The (001) surface of GeAs2Te4 (C2/m) was studied in r²SCAN+rVV10, where its VBM depth below vacuum equals 4.48 eV.
a (210)-oriented S3SbSc surface (Pna2_1) was studied in r2SCAN meta-GGA, where its VBM depth below vacuum equals 5.78 eV.